Computed values

HSE06 on r²SCAN+rVV10 geometries gives a SnSSe monolayer on a GaSe monolayer in AbbA CbA stacking, with SnSSe ordered S-Sn-Se from the bottom (stacking listed bottom to top, anions in uppercase, layers strained to a common in-plane lattice constant) (remark: not checked against measurements) a valence band edge Ev relative to the upper vacuum level (at fractional position 0.21 along the line from Γ to K) of -5.971 eV, a VBM weight on layer 1 from the bottom of 92 %, a VBM weight on layer 2 from the bottom of 8 %, a conduction band edge at M with respect to the vacuum level above the slab of -4.881 eV, a contribution of layer 1 from the bottom to the conduction band minimum of 2 % and a contribution of layer 2 from the bottom to the conduction band minimum of 98 %.
r²SCAN on r²SCAN+rVV10 geometries gives a C atom (in C5H14OSbSeSi; bonded to 3 H and Si; one of 3 alike) of the adsorbed product of the step O-Sb(OEt)2* + Se(SiMe3)2 → O-Sb(OEt)(Se(SiMe3))* + SiMe3(OEt) (earlier: Sb(OEt)3 binds at O-H and loses OEt as EtOH) on silanol-terminated SiO2 (α-cristobalite, (101) face) with 4.9 single ≡Si–OH sites per nm² (0.61 nm⁻² coverage) (remark: the product may have lower forms) a ground-state Bader charge of C of -0.73 e and a range of initial-state C 1s core-level shifts among like atoms (max − min) of 0.09 eV.
optB88-vdW//rev-vdW-DF2 gives I* on Si-terminated NiSi2(111) pre-covered with 6.9 I nm⁻² (lateral cell area: 1.15 nm²) (remark: the same calculation in rev-vdW-DF2 missed its lab check on clean surfaces) an adsorption energy (negative values indicate binding) of -2.05 eV and a coverage-induced change in adsorption energy from the clean surface (positive if weaker) of 0.48 eV.
optB88-vdW//rev-vdW-DF2 predicts that H loss from C6H6* to give H* and cyclic CCHCHCHCHCH* on Ir(100) (remark: not checked against measurements) has an energy of reaction with all species adsorbed separately of 0.72 eV.
transition-state theory with Eckart tunneling on PW6B95-D3(BJ)//ωB97X-D3(BJ) gives Cu(acac) + NH3 → CuH(acac)(NH2) (oxidative addition, gas phase) (acac: acetylacetonate) (remark: the same calculation in ωB97M-V missed its lab check on rates; needs a change of spin, so may be far slower; may be far slower at low pressure; a path in another spin may be far faster) a triplet-channel log₁₀[k∞(100 °C)/(cm³ molecule⁻¹ s⁻¹)] of -46.3, a triplet-channel log₁₀[k∞(200 °C)/(cm³ molecule⁻¹ s⁻¹)] of -39.2, a triplet-channel log₁₀[k∞(300 °C)/(cm³ molecule⁻¹ s⁻¹)] of -34.5 and a triplet-channel log₁₀[k∞(400 °C)/(cm³ molecule⁻¹ s⁻¹)] of -31.2.
ωB97M-V/SMD//B3LYP-D4 predicts that the aqueous cleavage of the Si-Si bond of SiH3-SiH3 (a cluster model of silicon) by F⁻ (2 further explicit waters, etchant at 1 mol/L, associative path) (remark: this method missed its lab check) has an electronic energy of the product complex relative to the isolated reactants of -99.9 kJ/mol.
rev-vdW-DF2 predicts that CH3 adsorbed on Mo(321) with an Cl precoverage of 7.2 nm⁻² (lateral cell area: 1.11 nm²) has a closest C(ads)–Mo(surf) contact of 2.29 Å and a longest C-H bond length in the adsorbate of 1.11 Å.
binary-encounter-Bethe (BEB) theory on Hartree-Fock orbitals with an ωB97M-V threshold gives gaseous Co(MeCp) (name: (methylcyclopentadienyl)cobalt) (remark: not checked against measurements) a total electron-impact ionization cross section at 8 eV of 0.278 Å², a total electron-impact ionization cross section at 10 eV of 1.23 Å² and a total electron-impact ionization cross section at 12 eV of 2.11 Å².
r²SCAN+rVV10//rev-vdW-DF2 gives the reaction CH3CH2OH* → CH3CH2O* + H* on Rh(111) precovered with 1.9 (EtCp) per nm² (1.57 nm² cell) (remark: the same calculation in rev-vdW-DF2 missed its lab check on clean surfaces' barriers; the slab's lower magnetic state isn't used; it binds differently on the clean surface; the clean surface's cell may differ in width) a difference in gas-referenced transition-state energy between the covered and clean surfaces (covered − clean) of 0.05 eV.
r²SCAN predicts that Si-site C near the boundary between SiO2 and polar-face 4H-SiC (2.3 Å into the amorphous SiO2 from interface 2, the C face, (000-1), of 4H-SiC against SiO2, at a site bonded to 4 O, Fermi level at the VBM of 4H-SiC, against graphite and Si) (remark: one site in one model; not checked against measurements) has a ΔHf (q = +1) of 8.00 eV.
PBE0-D3(BJ)/SMD//B3LYP-D4 with no outer waters and a literature proton hydration energy predicts that [La(C5H7O2)(H2O)7]²⁺ = [La(C5H7O2)(OH)(H2O)4]⁺ + 2 H2O + H⁺ (aqueous) (ligand, in any protonation state: acetylacetonate) (remark: the same calculation in ωB97M-V/SMD missed its lab check; the method's mean absolute error on like measurements is 4.1 log units) has a negative base-10 logarithm of the acid dissociation constant at 25 °C of 12.8.
r²SCAN predicts that Re_Al in α-Al2O3 (charge state +4) (remark: such values missed their lab check) has an initial-state contribution to the O 1s XPS binding-energy shift from the pristine crystal, averaged over 3 atoms 1.8 Å from the defect centre of 4.27 eV, an initial-state contribution to the O 1s XPS binding-energy shift from the pristine crystal, averaged over 3 atoms 1.9 Å from the defect centre of 3.44 eV and an initial-state contribution to the O 1s XPS binding-energy shift from the pristine crystal, averaged over 3 atoms 3.2 Å from the defect centre of 1.66 eV.
HSE06 gives the near-interfacial C-on-O defect (H added) in Al2O3 (amorphous) on In2O3(001) (bixbyite) (0.4 angstroms inside the Al2O3 (amorphous) from interface 1) (remark: one site in one model; this method missed its lab check) a C-13 Fermi contact hyperfine constant A_iso of the most spin-polarized atom, charge state +2 of 46.1 MHz.
r²SCAN gives Al2Cu (space group I4/mcm) (C16-type structure, tensile axis [110], uniaxial stress state) a strain perpendicular to both the pulling direction and [001] at 1% axial extension of -0.2 % and a strain perpendicular to both the pulling direction and [001] at 2.5% axial extension of -0.6 %.
optB88-vdW//rev-vdW-DF2 predicts that the splitting of adsorbed MoOCl into adsorbed MoO and one chlorine adatom on Si-terminated Mo3Si(110) with silicon predeposited at an areal density of 14.8 atoms/nm² (lateral cell area: 1.35 nm²) (remark: the same calculation in rev-vdW-DF2 missed its lab check on clean surfaces' barriers; the layer has a lower arrangement that the search missed; the surface itself rearranges) has a difference in gas-referenced transition-state energy between the covered and clean surfaces (covered − clean) of -0.37 eV.
r²SCAN ΔSCF gives the In_Ga-F_N complex in wurtzite GaN (charge 0, atom: N with 3 Ga at 1.90 to 1.92 Å and 1 In at 2.18 Å, 2.2 Å from the defect) (remark: such values missed their lab check) a N 1s BE shift vs. pristine crystal of -0.58 eV, an initial-state N 1s binding-energy shift with respect to the pristine crystal of -0.48 eV and a final-state contribution to the N 1s core-level shift relative to the perfect crystal of -0.10 eV.